Simulation summary

* ordered Si0.5Ge0.5 (space group P3m1, #156), +3% equibiaxial strain in (0001): Tersoff (force field) energy relative to the unstrained cell 22.70 meV/atom, mean in-plane stress, positive in tension 5.439 GPa
* WTi3Si4 (space group Pm), +1% uniaxial strain along [100], other dimensions held: PET-OMat-S (machine-learned potential) energy relative to the unstrained cell 1.556 meV/atom, uniaxial stress, positive in tension 3.327 GPa
* Ti3V2C2N3 (space group R3m, #160), sheared by +5.4% between the [0001] and [1-100] axes: PET-OMat-S (machine-learned potential) energy relative to the unstrained cell 14.75 meV/atom, shear stress 9.524 GPa
* ordered Hg0.5Zn0.5O (space group Cmmm, #65), uniaxially strained by +3.6% along [100]: DFT (r2SCAN) energy relative to the unstrained cell 3.587 meV/atom, uniaxial stress, positive in tension 2.321 GPa